DFT results

Calculations on AlGaNAs (P3m1) (uniaxially strained by +4.5% along [1-100], zero transverse strain) with rev-vdW-DF2 yield a density of electronic states g(E) within roughly 0.2 eV on either side of the Fermi level of 0.132 states/eV per atom and a σ_uniaxial (tensile > 0) of 4.348 GPa.

Calculations on Ag3NiAl4 (R3) (on the lattice of Pt3NiAl4) with PBEsol yield a density of electronic states g(E) within roughly 0.2 eV on either side of the Fermi level of 0.222 states/eV per atom.

With AM05, we obtain for TiZrGeSi3 (C2) a density of electronic states g(E) within roughly 0.2 eV on either side of the Fermi level of 0.342 states/eV per atom.

As measured, BaMoO3 (Pm-3m) has a shear modulus of 94 GPa (cubic perovskite). With PBE, we obtain for cubic perovskite BaMoO3 (Pm-3m) a density of electronic states g(E) within roughly 0.2 eV on either side of the Fermi level of 0.400 states/eV per atom, a Hill-averaged shear modulus G_H of 87.04 GPa, a Young's modulus (Voigt–Reuss–Hill average) of 224.3 GPa, an elastic tensor component C11 of 291.9 GPa, an elastic tensor component C12 of 119.2 GPa and an elastic tensor component C44 of 87.50 GPa.